Calculated properties

Rh3IrGe4 (Pm), neutral Ir self-interstitial, 32-atom cell by SG4 -> near-Fermi-level density of states (DOS, window half-width ≈ 0.4 eV) 0.404 states/eV per atom
Sn2SSe3 (Pmn21) by PET-OMat-S+D3(BJ) (machine-learned potential) (remark: without LO-TO splitting) -> top zone-centre optical mode 299 cm^-1
Y2GeO5 (C2/c), C at the O position (site 5 of 5), 1 in 20 by DFT-LDA (remark: doubtful: it includes the strain energy of another functional's geometry) -> substitutional energy 9.21 eV
KCdAs (P4/nmm), (100) surface, 4.5 Å film by HSE -> computed bandgap energy 0.94 eV
NiCu2Al3 (101) surface (P4/mmm), 11.2 Å film by PET-OMat-S (machine-learned potential) -> surface energy σ 1.48 J/m^2
TiNiSi (10-10) surface (P-62m), 20.9 Å film by HSE -> computed bandgap energy 0.00 eV
Mg2CdZnTe4 (Pmm2), neutral Te vacancy (next to 2 Cd and 2 Mg), 32-atom cell by HSE -> computed largest spacing between adjacent energy levels near the Fermi level 2.305 eV, computed energy gap between occupied and unoccupied states 2.305 eV
Cu6SnO8 (Fm-3m), neutral Sn on the Cu site, 30-atom cell by HSE (remark: doubtful: the run may have ended in a false, metastable or unconverged electronic or spin state) -> near-Fermi-level density of states (DOS, window half-width ≈ 0.4 eV) 0.292 states/eV per atom
MgSc2Sn (P4/mmm), neutral Sn vacancy, 32-atom cell by r2SCAN+D3(BJ) -> near-Fermi-level density of states (DOS, window half-width ≈ 0.4 eV) 0.976 states/eV per atom
Sc2Rh5CuB2 (P4/mbm) by vdW-DF2 -> near-Fermi-level density of states (DOS, window half-width ≈ 0.4 eV) 0.494 states/eV per atom
BeHg2Te3 (100) surface (Cmc21), 6.5 Å film by MACE-MPA-0 (machine-learned potential) -> surface energy σ 0.11 J/m^2
ZrTiSe4 (P2/m), Ce at the Zr position, 1 in 4 by rVV10 -> near-Fermi-level density of states (DOS, window half-width ≈ 0.4 eV) 0.496 states/eV per atom
SrCuBi (R3m), Ni at the Cu position (7-fold site), 1 in 8 by r²SCAN -> substitutional energy 0.30 eV
La2Pd4AuSb3 (C222), Pt at the Pd position (site 2 of 3), 1 in 12 by TM (remark: doubtful: it includes the strain energy of another functional's geometry) -> substitutional energy 0.10 eV
Pb7Se6Te (100) surface (C2/m), 13.6 Å film by r2SCAN+SOC -> computed bandgap energy 0.71 eV
Ga2S2Se (I41md), Sn substituting for Ga, 1 in 12 by r2SCAN+D3(BJ) -> net spin magnetic moment per cell 1 Bohr magnetons, maximum local spin moment 0.223 Bohr magnetons